Computed values

C12H6O2Br4 (C2) | r2SCAN+rVV10 | electrons per atom (filled shells, C 2p) 2.7 | band centre from the valence band top (filled shells, C 2p) -5.47 eV | electrons per atom (filled shells, H 1s) 0.6 | band centre from the valence band top (filled shells, H 1s) -6.85 eV | electrons per atom (filled shells, O 2p) 4.6 | band centre from the valence band top (filled shells, O 2p) -5.89 eV
Hf2V2C3 (#12) | r2SCAN meta-GGA | electrons per atom (filled shells, Hf 5d) 2.9 | electrons per atom (filled shells, V 3d) 3.8 | band centre from the Fermi level (filled shells, V 3d) -2.71 eV | electrons per atom (filled shells, C 2p) 3.3 | band centre from the Fermi level (filled shells, C 2p) -3.93 eV
ScCrNbO6 (#163) | r2SCAN+U | electrons per atom (filled shells, O 2p) 4.9 | band centre from the valence band top (filled shells, O 2p) -2.96 eV
La4RhSi3 (#25) | r2SCAN meta-GGA | electrons per atom (filled shells, Si 3p) 2.8 | band centre from the Fermi level (filled shells, Si 3p) -2.58 eV
ZnTiN2 (I-42d) | r2SCAN meta-GGA | electrons per atom (filled shells, Zn 3d) 9.9 | band centre from the valence band top (filled shells, Zn 3d) -5.33 eV | electrons per atom (filled shells, Ti 3d) 2.2 | band centre from the valence band top (filled shells, Ti 3d) -2.26 eV | electrons per atom (filled shells, N 2p) 4.4 | band centre from the valence band top (filled shells, N 2p) -2.15 eV
K4La3BiO8 (#166) | r2SCAN meta-GGA | electrons per atom (filled shells, K 3p) 5.9 | band centre from the valence band top (filled shells, K 3p) -12.96 eV | electrons per atom (filled shells, La 5d) 1.2 | band centre from the valence band top (filled shells, La 5d) -2.10 eV | electrons per atom (filled shells, La 4f) 0.2 | band centre from the valence band top (filled shells, La 4f) -1.25 eV
Y5Sn2Sb2 (Cmce) | r2SCAN+rVV10 | electrons per atom (filled shells, Sb 5s) 1.5 | band centre from the Fermi level (filled shells, Sb 5s) -9.74 eV | electrons per atom (filled shells, Sb 5p) 3.9 | band centre from the Fermi level (filled shells, Sb 5p) -2.91 eV
ScCu6Ga4 (#187) | r2SCAN meta-GGA | electrons per atom (filled shells, Sc 3d) 1.9 | band centre from the Fermi level (filled shells, Sc 3d) -1.67 eV | electrons per atom (filled shells, Cu 3d) 9.7 | band centre from the Fermi level (filled shells, Cu 3d) -3.51 eV | electrons per atom (filled shells, Ga 4s) 1.3 | band centre from the Fermi level (filled shells, Ga 4s) -6.92 eV
C21H14BrNO (#2) | r2SCAN+rVV10 | electrons per atom (filled shells, N 2p) 3.6 | band centre from the valence band top (filled shells, N 2p) -3.74 eV | electrons per atom (filled shells, Br 4p) 5.0 | band centre from the valence band top (filled shells, Br 4p) -3.29 eV
KCu(SO4)2 (P-1) | r2SCAN meta-GGA | electrons per atom (filled shells, O 2p) 4.8 | band centre from the valence band top (filled shells, O 2p) -2.91 eV
Sc6CoPt5 (#65) | r2SCAN meta-GGA | electrons per atom (filled shells, Sc 3d) 1.8 | band centre from the Fermi level (filled shells, Sc 3d) -2.86 eV | electrons per atom (filled shells, Co 3d) 7.8 | band centre from the Fermi level (filled shells, Co 3d) -2.20 eV | electrons per atom (filled shells, Pt 5d) 9.0 | band centre from the Fermi level (filled shells, Pt 5d) -3.90 eV
Sc4FeRh5 (#123) | r2SCAN meta-GGA | electrons per atom (filled shells, Sc 3d) 1.8 | band centre from the Fermi level (filled shells, Sc 3d) -2.75 eV | electrons per atom (filled shells, Fe 3d) 6.4 | band centre from the Fermi level (filled shells, Fe 3d) -4.24 eV | electrons per atom (filled shells, Rh 4d) 8.4 | band centre from the Fermi level (filled shells, Rh 4d) -2.98 eV